Calculated properties

## amorphous SiO₂ with 4.1 OH/nm², reaction O-H* + MoCp2H2 → O-MoH2(C5H5)* + CpH (MoCp2H2 = bis(cyclopentadienyl)dihydridomolybdenum), 1.45 nm² cell
rev-vdW-DF2//r2SCAN+rVV10 results
remark: r2SCAN+rVV10 missed its lab check on barriers; one patch of a glass that a learned potential made; the reference surface relaxed to a lower form; the slab has a lower form
transition-state level, with the zero of energy at the separated reactants: 0.01 eV